First-principles data

- NbSi (P213), (001) surface, 10.0 Å film: WC D(E) averaged from about 0.2 eV below to about 0.2 eV above EF 0.587 states/eV per atom
- molybdenum(VI) oxide (P1), neutral oxygen vacancy (V_O) (site 3 of 12), molybdenum-rich, 32 atoms/cell: HSE06 (remark: doubtful: it includes the strain energy of another functional's geometry) formation energy E_f 1.16 eV
- barium vanadium sulfide(110) (Cmc21), 11.5 Å slab: PBEsol D(E) averaged from about 0.2 eV below to about 0.2 eV above EF 0.632 states/eV per atom, near-EF spin polarization 73.85 %, largest on-site spin moment 0.656 μ_B
- YRh2As2(100) (P4/nmm), 4.2 Å slab: AM05 (remark: doubtful: it includes the strain energy of another functional's geometry) E_surf 1.17 J/m²
- Rb2PdI6 (I4/m), (101) surface, 12.7 Å film: LDA IP 5.65 eV
- Sc8C4S2TeSe (Imm2): HSE06 atomic volume 16.2 A^3/atom
- CoNi4Si10 (C2/m), neutral cobalt antisite on the silicon site (Co_Si) (site 3 of 5), supercell of 45 atoms: HSE06 D(E) averaged from about 0.4 eV below to about 0.4 eV above EF 0.169 states/eV per atom, near-EF spin polarization -1.36 %, total spin moment ms of the cell 2.136 μ_B, largest on-site spin moment 1.915 μ_B
- Sc4AgZnGa2 (R-3m), neutral gallium vacancy (V_Ga), supercell of 32 atoms: PBEsol D(E) averaged from about 0.4 eV below to about 0.4 eV above EF 0.854 states/eV per atom